Calculated properties

- gaseous NiCl2(py), name: dichloro(pyridine)nickel: G0W0@ωB97X-D3(BJ)//ωB97X-D3(BJ) (remark: not checked against measurements) binding energy of occupied level 31, counted from the highest, with levels of like energy grouped 17.3 eV, binding energy of occupied level 32, counted from the highest, with levels of like energy grouped 18.9 eV, binding energy of occupied level 33, counted from the highest, with levels of like energy grouped 21.6 eV, binding energy of occupied level 34, counted from the highest, with levels of like energy grouped 23.6 eV, binding energy of occupied level 35, counted from the highest, with levels of like energy grouped 25.3 eV, binding energy of occupied level 36, counted from the highest, with levels of like energy grouped 26.4 eV
- gaseous Cu(OH)(iPr-amd), name: (N,N'-diisopropylacetamidinato)(hydroxo)copper: G0W0@ωB97X-D3(BJ)//ωB97X-D3(BJ) (remark: not checked against measurements) binding energy of occupied level 31, counted from the highest, with levels of like energy grouped 14.2 eV, binding energy of occupied level 32, counted from the highest, with levels of like energy grouped 14.3 eV, binding energy of occupied level 33, counted from the highest, with levels of like energy grouped 14.4 eV, binding energy of occupied level 34, counted from the highest, with levels of like energy grouped 14.7 eV, binding energy of occupied level 35, counted from the highest, with levels of like energy grouped 14.8 eV, binding energy of occupied level 36, counted from the highest, with levels of like energy grouped 15.0 eV